Simulation summary

## Al (space group Fm-3m, #225), Zn randomly substituted for Al, 25.0 per 100 lattice sites, atoms at rest, averaged over directions
PBEsol + Kubo-Greenwood results
residual electrical resistivity: 3.4 μΩ·cm
ρ_res/c (c = defect concentration): 0.14 μΩ cm per % of sites